Computed values

PBEsol predicts that B2 NiAl in Pm-3m has a computed energy band gap of 0.00 eV. In experiments on NiAl (Pm-3m), the band gap is 0 eV (CsCl structure, metallic, no gap).